First-principles data

PBE run on Pd2GeSi (Pmn21), +1% uniaxial strain along [010] finished: electronic DOS in a window of about ±0.2 eV centered on the Fermi energy = 0.261 states/eV per atom, energy relative to the unstrained structure = 0.523 meV atom⁻¹, uniaxial normal stress (compression negative) = 1.137 GPa
PBE run on GeMoSi₃Ti₃ (Pm), +1% biaxial strain parallel to (001) finished: electronic DOS in a window of about ±0.2 eV centered on the Fermi energy = 0.580 states/eV per atom
PBE run on ZrMoN₂ (zirconium molybdenum nitride) (P-6m2), +2% biaxial strain parallel to (10-10) finished: electronic DOS in a window of about ±0.2 eV centered on the Fermi energy = 0.348 states/eV per atom
PBEsol run on rock-salt HfN (Fm-3m) finished: electronic DOS in a window of about ±0.2 eV centered on the Fermi energy = 0.309 states/eV per atom, Fermi velocity averaged over the Fermi surface = 10.81 10⁵ m/s
PBE run on Mn2SeTe (P-6m2), on the lattice of Mn2STe (remark: doubtful) finished: electronic DOS in a window of about ±0.2 eV centered on the Fermi energy = 0.172 states/eV per atom
PBEsol run on intermetallic CoNi₂Cu (P2/m), uniaxial [010] strain of -0.8% finished: electronic DOS in a window of about ±0.2 eV centered on the Fermi energy = 1.305 states/eV per atom, Fermi velocity averaged over the Fermi surface = 2.393 10⁵ m/s, electron spin polarization in an energy window around E_F = -71.87 %, highest spin magnetic moment among all atomic sites = 1.631 μB, energy relative to the unstrained structure = 0.634 meV atom⁻¹, uniaxial normal stress (compression negative) = -2.398 GPa
PW91 run on MgCu2 (I4/mmm) finished: electronic DOS in a window of about ±0.2 eV centered on the Fermi energy = 0.317 states/eV per atom, Fermi velocity averaged over the Fermi surface = 10.46 10⁵ m/s
r²SCAN+D3(BJ) run on Zr₅Al₂C₃ (zirconium aluminum carbide) (R-3m), -0.8% biaxial strain parallel to (11-20) finished: electronic DOS in a window of about ±0.2 eV centered on the Fermi energy = 0.264 states/eV per atom